Calculated properties

With TASK, we obtain for a sheet of CoAsO4 (C2/m) (2 layers) an electron affinity χ of 5.67 eV.

With DFT-PBEsol, we obtain for the LuTlPo2(11-20) surface (R-3m) (8.8 Å film) an electron affinity χ of 3.43 eV.